crystal & space group & system & functional & remark & result & experimental value \\
\hline
ScAlN2 & I41/amd & (001) surface, 8.4 Å film & rev-vdW-DF2 & doubtful: it includes the strain energy of another functional's geometry & surface energy γ 1.64 J m⁻² & - \\
TaMoS2Se2 & P-6m2 & - & SCAN & doubtful & DOS near EF (about ±0.4 eV) 0.376 states/eV per atom & - \\
YSc2In2N5 & C2/m & (100) surface, 14.0-Å-thick slab & DFT-r2SCAN & - & work function 5.05 eV & - \\
SrN2 & I4/mmm & neutral H at an interstitial site, 24-atom cell, N-rich growth conditions & PET-MAD-S 1.6 (machine-learned potential) & - & defect formation energy 0.62 eV & - \\
Th2Cu & I4/mcm & - & DFT-PBEsol & - & bulk modulus B0 82 GPa & - \\
Ni & Fm-3m & - & DFT-PBEsol & - & net magnetization 0.65 μB per atom & saturation moment per atom 0.6 μB (fcc) \\
ZrPtS2Se2 & - & substitutional I on the S site (next to 1 Pt and 2 Zr) in a sheet, 8.33% I doping & DFT-PBE & - & total magnetic moment per cell 1 μB; maximum site-projected spin moment 0.218 μB & - \\
In3Al2P5 & Cm & - & TPSS & doubtful & conduction-band effective mass 0.37 m_0 & - \\
TiGa3 & Pm-3m & neutral antisite Ga on the Ti sublattice, 32-site supercell & rVV10 & - & DOS near EF (about ±0.4 eV) 0.488 states/eV per atom & - \\
NbPbS2 & P63/mmc & substitutional Te on the S site, 1 in every 16 substituted & PW91 & - & DOS near EF (about ±0.4 eV) 0.342 states/eV per atom & - \\
Al3GaN4 & Pm-3m & neutral Al vacancy, 32-atom cell, μi = μi(pure element) & DFT (LDA) & doubtful: it includes the strain energy of another functional's geometry & defect formation energy 7.86 eV & - \\
ScGaN2 & P3m1 & (11-20) surface, 10.2-Å-thick slab & PET-OMat-S (machine-learned potential) & - & surface energy γ 1.27 J m⁻² & - \\
LaCuOSe & P4/nmm & (100) surface, 6.0-Å-thick slab & SevenNet-l3i5+D3(BJ) (machine-learned potential) & - & surface energy γ 1.06 J m⁻² & - \\
MnS & Fm-3m & - & DFT (LDA) & not the ground state & net magnetization 1.85 μB per atom & - \\
Nb2Cr2CN & P4mm & (110) surface, 8.5-Å-thick slab & DFT (LDA) & doubtful & work function 4.43 eV & - \\
spinel MnCr2S4 & Fd-3m & neutral Mn vacancy, 28-atom cell & DFT-PBE & not the ground state & calculated widest DOS gap near the Fermi level EF 0.306 eV; calculated gap between the highest occupied and lowest unoccupied levels 0.000 eV & - \\